DFT results

Q: What does TM give for rhombohedral Lu₄Sn₃PbO₁₄ (R3̄m)?
A: The calculated band-gap energy is 2.23 eV.

Task: estimate the DFT-HSE06 result for hexagonal YOs₃B₂ (P6/mmm).
Answer: calculated band-gap energy 0.00 eV
As measured, YOs3B2 (orthorhombic) has a band gap of 0 eV (a metal, no gap).

Task: estimate the optB88-vdW result for tetragonal CoPtNi₂Si₄ (I4mm) (biaxially strained by -1.2% in the (001) plane).
Answer: calculated band-gap energy 0.00 eV

Task: estimate the DFT-HSE06 result for orthorhombic Ag₂HgGeSe₂Te₂ (Ama2).
Answer: calculated band-gap energy 0.00 eV

Q: What does LAK give for WCo2Ni (I4/mmm) (at 5 GPa)?
A: The calculated band-gap energy is 0.00 eV.

Task: estimate the DFT-HSE06 result for orthorhombic RbKMg₂BiSb (Pmm2).
Answer: calculated band-gap energy 1.39 eV

Task: estimate the mBEEF result for trigonal V₂TiSi₂C₅ (P3m1) (biaxially strained by +1% in the (0001) plane).
Answer: calculated band-gap energy 0.00 eV

Task: estimate the DFT-r2SCAN result for TiMoCo (Imm2).
Answer: calculated band-gap energy 0.00 eV

Task: estimate the DFT-r2SCAN result for tetragonal Sr₂ScTaO₆ (P4/mmm) (cell parameters taken from Ba₂ScTaO₆).
Answer: calculated band-gap energy 1.78 eV

Q: What does GW (G₀W₀@r2SCAN) give for ferroelectric lithium tantalate?
A: The calculated band-gap energy is 5.52 eV.
Experimentally, LiTaO3 (R3c) has a band gap of 4.8 eV.

Task: estimate the rev-vdW-DF2 result for tetragonal MgCuO₂ (I4mm).
Answer: calculated band-gap energy 0.00 eV

Task: estimate the DFT-HSE06 result for trigonal HfZr₃Si₂C₆ (P3m1).
Answer: calculated band-gap energy 1.21 eV

Q: What does LDA (VWN) give for tetragonal Cu₂RhAl₃ (P4/mmm)?
A: The calculated band-gap energy is 0.00 eV.

Q: What does DFT-HSE06 give for cubic MgScIr₄ (F4̄3m) (-0.5% uniaxial deformation along [111])?
A: The calculated band-gap energy is 0.00 eV.

Q: What does HSE06+D3 give for monoclinic C₃BrN (P2₁/m) (P = 8 GPa)?
A: The calculated band-gap energy is 3.71 eV.

Q: What does TASK give for orthorhombic MgHg₂ZnTe₄ (Pmm2) (-1% uniaxial deformation along [001])?
A: The calculated band-gap energy is 1.34 eV.

Q: What does vdW-DF3-opt2 give for trigonal CdPb₃Zn₄Se₈ (P3m1) (remark: doubtful: the gap is so narrow that the bands may be crossed or inverted)?
A: The calculated band-gap energy is 0.14 eV.

Task: estimate the DFT-r2SCAN result for hexagonal LiCuSe (P6₃/mmc).
Answer: calculated band-gap energy 0.81 eV

Q: What does GLLB-SC give for monoclinic RuAsSe (P2₁/c) (cell parameters taken from FeAsSe)?
A: The calculated band-gap energy is 1.15 eV.

Q: What does evGW0@r2SCAN give for monoclinic Cs₂BaPb₂Te₄ (C2/m) (strained +2.4% in shear between [001] and [010])?
A: The calculated band-gap energy is 1.61 eV.

Q: What does DFT-PBEsol give for cubic Pb₂AlNbO₆ (Fm3̄m)?
A: The calculated band-gap energy is 2.50 eV.

Q: What does DFT-HSE06 give for Mo5Ge3 (I4/mcm) (+1.5% shear strain between [100] and [001])?
A: The calculated band-gap energy is 0.00 eV.
In experiments on unstrained Mo5Ge3 (I4/mcm), the band gap is 0 eV (metallic, no gap).

Task: estimate the DFT-r2SCAN result for tetragonal CrPt₆Au (P4/mmm) (spin-restricted).
Answer: calculated band-gap energy 0.00 eV

Q: What does optB88-vdW give for monoclinic BeAs₂ (C2/c) (P = 12 GPa)?
A: The calculated band-gap energy is 0.34 eV.